Computed values

- NbSnS₄, freestanding sheet: PBE work function 5.7 eV
- HfTaSn2S8, sheet: LDA work function 6.0 eV
- SnSTe, sheet: PBE (remark: doubtful) work function 4.8 eV
- TaTe₂ (tantalum ditelluride), freestanding sheet: PBEsol (remark: doubtful) work function 4.5 eV
- MoReS₄, freestanding sheet: PBEsol work function 4.5 eV
- TiSn₂S₃Se₃, freestanding sheet, +1% uniaxial strain along a shortest lattice vector: PBEsol (remark: doubtful) work function 5.9 eV
- LuNbSe4, sheet, +1.5% uniaxial strain in its plane, at right angles to a shortest lattice vector, other dimensions held: PBE work function 5.7 eV
- NbWS2Se2, sheet, +1.5% biaxial strain in its plane: PBE (remark: doubtful) work function 5.3 eV